DFT results

MS0 gives a neutral Ca-on-Se antisite defect (next to 3 Ca, 2 Sr and 1 Y) in Ca2 Se4 Sr1 Y1 in P2/m (32-atom simulation cell) a density of states within about 0.4 eV of the Fermi level of 0.386 states/eV per atom.
r²SCAN gives a neutral vacancy on the As sublattice in As2 Ba2 Mn2 O1 in C2/m (28-atom simulation cell) (remark: doubtful: the moment doesn't fit the electron count, so bands are partly filled on this k-mesh) a net spin moment of the cell of 0.501 μB and a largest spin moment on one atom of 3.925 μB.
r²SCAN predicts that the (100) surface of MnB in Cmcm (8.7 Å film) has a surface energy of 3.32 J/m2.
r²SCAN predicts that the (100) facet of H1 O1 Se1 Y1 in P2₁/m (thickness t = 10.3 Å) has a surface energy of 0.54 J/m2.
r²SCAN+SOC predicts that the (100) facet of Ir8 Rh1 in I4/mmm (thickness t = 16.2 Å) (remark: doubtful: it includes the strain energy of another functional's geometry) has a surface energy of 3.16 J/m2.
r²SCAN+D3(BJ)-ATM predicts that a S-on-O substitution (site 3 of 4) in Mo1 O8 Ti1 V2 in Cmm2 (1 out of 16) has a density of states within about 0.4 eV of the Fermi level of 0.329 states/eV per atom, a spin polarisation near the Fermi level of 95.84 %, a net spin moment of the cell of 8 μB and a largest spin moment on one atom of 1.544 μB.
EV93 gives the (11-20) facet of Hg1 S1 Te4 Zn4 in R3m (thickness t = 4.3 Å) a theoretical smallest direct gap of 2.281 eV.
LDA predicts that a S-on-Se substitution in Nb5 Se4 in I4/m (1 out of 12) (remark: doubtful: it includes the strain energy of another functional's geometry) has a substitution energy of -0.99 eV.
rev-vdW-DF2 predicts that PdCuZnAl in F-43m (remark: doubtful: it includes the strain energy of another functional's geometry) has a formation energy of -0.44 eV/atom.
GGA-PBEsol predicts that a Gd-on-Ba substitution in Ba2 Nb5 O9 in P4/mmm (1 out of 4) has a lattice constant a of 4.153 Å, a lattice constant c of 12.08 Å and a change in volume per atom of -0.677 %.
HSE12s predicts that a (001) surface slab of Co7 Nb2 (~12 Å thick, outermost Co replaced by Cu) (remark: doubtful) has a work function of 4.62 eV.
GGA-PBEsol gives the (11-20) facet of As1 O6 Pt1 Tl1 in P312 (thickness t = 7.6 Å) an ionization energy of 6.80 eV.